First-principles data

## C_Si + H near the SiO₂/4H-SiC interface on the (112̄0) face, site 2.3 Å into 4H-SiC from slab interface 1
HSE results
remark: one site in one model; its depth differs with its charge; this method missed its lab check
(+1/0) charge transition level above the VBM of 4H-SiC: 1.40 eV